When a CuInP2S6-type monolayer of CuBiP2Se6 (in a form with the mobile ion in the middle plane, moved towards the other metal, on the polar form's lattice) is calculated with r2SCAN (remark: not checked against measurements), the total-energy difference E_tot − E_tot(polar) is 56.76 meV per 10-atom cell.